With optB88-vdW//rev-vdW-DF2, we obtain for an adlayer of atomic I on Si-terminated NiSi2(111) (1.15 nm² cell) (remark: not checked against measurements) an adlayer formation energy per adsorbate at 6.1/nm², with gas-phase I2 as the reference state of -1.23 eV, an adlayer formation energy per adsorbate at 6.9/nm², with gas-phase I2 as the reference state of -1.18 eV and an adlayer formation energy per adsorbate at 7.8/nm², with gas-phase I2 as the reference state of -1.16 eV.
Calculations on the reaction [C4H7O2]* + HfCp(NMe2)3 → NMe2* + [C4H7O2]Hf(C5H5)(NMe2)2* (HfCp(NMe2)3 = (cyclopentadienyl)tris(dimethylamido)hafnium) at a full inhibitor layer of butanoic acid (bound by nPrCOOH → C4H7O2* + ½ H2; 6.3 per nm²) on Ru(0001) (clean surface) (1.57 nm² slab cell, gas phase at 10 Pa) with transition-state theory on r²SCAN+rVV10 (remark: not checked against measurements; a surface atom is drawn up, over an unknown barrier; from a constrained structure, not a true saddle; the final products' energy is unknown; with estimated vibrations) yield a lg(r<sub>net</sub> / s⁻¹) per site, competing pathways excluded, T = 150 °C of -143.1, a lg(r<sub>net</sub> / s⁻¹) per site, competing pathways excluded, T = 250 °C of -117.1 and a lg(r<sub>net</sub> / s⁻¹) per site, competing pathways excluded, T = 350 °C of -99.4.
With DFT-r2SCAN, we obtain for a substrate-free layer, 0.72 nm thick, parallel to the (110) plane of Al<sub>3</sub>Sc (Pm-3m, #221) (5 atomic planes, Al termination on each side, ordered N adsorption on the top surface at 4.2 atoms nm⁻², [001] transport at 300 K, from projections onto atom-centered spheres) a ballistic conductance fraction on the N adatoms of 6.2 %, a proportion of the total ballistic conductance G<sub>bal</sub> in atomic plane 1 from the top (a plane of aluminum) of 7.9 %, a fraction of the ballistic conductance carried by layer 2 from the top (Al/Sc) of 25.9 %, a proportion of the total ballistic conductance G<sub>bal</sub> in atomic plane 3 from the top (a plane of aluminum) of 7.7 %, a fraction of the ballistic conductance carried by layer 4 from the top (Al/Sc) of 40.4 % and a proportion of the total ballistic conductance G<sub>bal</sub> in atomic plane 5 from the top (a plane of aluminum) of 11.9 %.
Calculations on SiH3(NEt2) adsorbed on bare NiAl(110) (molecularly adsorbed at 1.08 per nm²) with r²SCAN+rVV10 yield a Bader net charge on the adsorbed molecule or its fragments of -0.40 e and a work function shift upon adsorption of -1.27 eV.
With HSE06//r²SCAN+rVV10, we obtain for the reaction 1/2 H2(g) → H(surface) on diamond(100)(2×1) + 23.7 H/nm², adsorbed on the bare symmetric-dimer surface (A = 1.01 nm² per surface cell) (remark: r2SCAN+rVV10 missed its lab check on metals; a rebuilt layer, which a real surface needn't reach; r2SCAN+rVV10's magnetism here may be an artefact) an integral reaction energy at this coverage, averaged from zero coverage of -1.36 eV and a mean energy change of the reaction on going from 19.8 nm⁻² to this coverage of -0.19 eV.
With r²SCAN+rVV10, we obtain for Ti-substituted HfO<sub>2</sub> (monoclinic, P21/c) with a Ti cation fraction of 12.5% (in-plane cell vectors of the polar phase's (001) plane scaled by -2% biaxial strain, own orientation of lowest energy, one special quasi-random Hf<sub>28</sub>Ti<sub>4</sub>O<sub>64</sub> cell) a crystal volume per cation-sublattice site of 32.67 Å3 and an average in-plane stress (positive = tensile, negative = compressive) of -9.4 GPa.
With G₀W₀@r²SCAN + r²SCAN relaxation energies, we obtain for Y on Si's site in GeSi3 (P-4m2) (an ordered alloy, on the 2g site with 2 Si + 2 Ge neighbours at a mean 2.38 Å) (remark: a charge may not be stable; less sure for a partly filled d or f shell; not converged with the cell's size; not checked against measurements) an E(1+/0) - E<sub>VBM</sub> of 0.36 eV and an E(0/1-) - E<sub>VBM</sub> of 0.42 eV.
Calculations on adsorbed NbCl<sub>5</sub> on clean RuAl(110) (molecularly adsorbed at 1.00 per nm²) with rev-vdW-DF2 (remark: at best metastable, as a reacted form is lower in r2SCAN+rVV10) yield a shortest Nb_ads–Al_surf bond distance of 2.63 Å.
With LC-ωPBE-D3(BJ)/SMD//B3LYP-D4, we obtain for aqueous-phase scission of the hafnium–oxygen bond in Hf(OH)<sub>3</sub>-OHf(OH)<sub>3</sub> (a molecular model for HfO<sub>2</sub>) by H<sub>2</sub>SO<sub>4</sub> (3 additional explicit water molecules, 1 M preassociated etchant, incoming ligand binds to the metal first) (remark: this method missed its lab check; in ωB97M-V/SMD it lies below a neighboring minimum, so is no barrier from that side; includes the metal's uptake of water; the metal may hold too few waters; forms with a further bridge, which can be much lower, were left out) a Gibbs free energy of the second transition state (H transfer) relative to the separated reactants at 25 °C of -142.5 kJ/mol.
With DLPNO-CCSD(T)/CBS//B3LYP-D4 plus ωB97M-V/SMD solvation with no outer waters, we obtain for the aqueous equilibrium [Al(H2O)6]³⁺ + CO3²⁻ ⇌ [Al(HCO3)(OH)(H2O)4]⁺ + H2O (ligand, in any protonation state: carbonate) (remark: the same calculation in ωB97M-V/SMD missed its lab check; the method's mean absolute error on like measurements is 9.5 log units) a log₁₀ K<sub>bind</sub> (25 °C) of 30.6.
Calculations on SnMo<sub>6</sub>S<sub>8</sub> (R-3, #148) (r2SCAN lattice parameters and atomic positions) with DFT-r2SCAN yield a (ρ₀λ)_a, constant mean free path of 34.5 ×10⁻¹⁶ Ω m², a resistivity–mean free path product for transport along c, constant-λ approximation of 25.6 ×10⁻¹⁶ Ω m² and a resistivity-mean free path product ρλ in the constant-λ approximation (from the orientationally averaged conductivity) of 30.9 ×10⁻¹⁶ Ω m².
With HSE06 on r²SCAN+rVV10 geometries, we obtain for rock salt Al0.67Sc0.33N with Ti on 12.5% of the cation sites and compensating vacancies on 4.17% of the cation sites (stress-free, one quasi-random Al24Sc16Ti6N48 cell) (remark: not checked against measurements) a valence band offset relative to the wurtzite phase (anion-aligned) of 0.43 eV and a conduction band minimum relative to that of the wurtzite phase, anion-aligned of -1.65 eV.